First-principles data

crystal	space group	method	result
TiCoAl	P63/mmc	DFT-r2SCAN	mean Bader atomic volume of titanium 10.5 Å³; mean Bader atomic volume of cobalt 17.9 Å³; mean Bader atomic volume of aluminum 12.8 Å³
SnNb$_{2}$Ti	Ama2	DFT-r2SCAN	mean Bader atomic volume of titanium 12.1 Å³; mean Bader atomic volume of niobium 18.7 Å³; mean Bader atomic volume of tin 24.2 Å³
CuV	P2$_{1}$/m	DFT-r2SCAN	mean Bader atomic volume of vanadium 11.3 Å³; mean Bader atomic volume of copper 14.0 Å³
NaMn(AsO4)(CO3)	P21	r2SCAN+U	mean Bader atomic volume of sodium 9.4 Å³; mean Bader atomic volume of manganese 6.9 Å³; mean Bader atomic volume of carbon 3.4 Å³; mean Bader atomic volume of arsenic 7.7 Å³; mean Bader atomic volume of oxygen 16.1 Å³